Computed values

| Formula | Symmetry | Case | Theory | Result |
|---|---|---|---|---|
| Cd2BaAs2 | P63/mmc | - | r²SCAN+rVV10 | maximum eigenvalue of the hole effective-mass tensor 0.90 m₀; energy separation between the highest and second-highest valence bands at the VBM k-point 0.44 eV; minimum CB to CB+1 separation ΔE_min around the CBM 0.02 eV; minimum splitting between the top two valence bands near the VBM 0.35 eV; larger of the average electron and hole effective masses 0.16 m₀; contrast in directionality between electrons and holes 13.4 |
| LiNaS | P4/nmm | - | HSE06+D3 | computed bandgap energy 4.70 eV |
| GaTeF | Pnnm | - | r²SCAN+rVV10 | ρ 5.23 g/cm3; E_compound − E_competing phases 98 meV per atom; cohesive energy E_c 3.56 eV atom⁻¹ |
| titanium orthosilicate | I-4 | - | r2SCAN | average volume per atom 19.9 Å3/atom |
| PdHgCl6 | P-31c | - | r²SCAN+rVV10 | ρ 4.69 g/cm3; E_compound − E_competing phases -7 meV per atom; cohesive energy E_c 2.27 eV atom⁻¹ |
| BeBrCl | Cmmm | - | r²SCAN+rVV10 | computed bandgap energy 4.83 eV |
| half-Heusler BiNiLu | - | temperature: 300 | Boltzmann equation in PET-MAD (on a structure that the potential relaxed and DFT didn't) | average lattice thermal conductivity at 300 K from the Boltzmann transport equation with a machine-learned potential 10.70 W/m-K; κ_ph at 300 K along the most thermally conductive direction, from the BTE using a machine learning potential (MLP) 10.70 W/m-K; lattice contribution to the thermal conductivity at 300 K, minimized over direction (Boltzmann equation, ML interatomic potential) 10.7 W/m-K; ratio of largest to smallest principal lattice thermal conductivity at 300 K from the phonon Boltzmann equation with a machine-learnt potential 1.00; orientation-averaged phonon thermal conductivity at 300 K excluding phonon-isotope scattering (BTE with MLIP force constants) 10.70 W/m-K; average fractional linewidth Γ/ω at T = 300 K from the phonon BTE with an ML potential 1.1 % |
| BaPtSb | P-6m2 | - | r²SCAN+rVV10 | smallest principal plasma frequency ħω_p 1.66 eV; α_sol (flat surface) 51 %; plasmonic quality factor −ε_1/ε_2 at 532 nm 0.01; power reflection coefficient at 532 nm 50 %; visible light transmittance of a film 10 nm thick 55 %; polarization-dependent reflectance difference (532 nm) 30 points |